Simulation summary

compound & space group & system & functional & surface energy per unit area [J/m²] \\
\hline
cubic MnFeCo2 & #225 & (210) surface & r2SCAN & 2.66 \\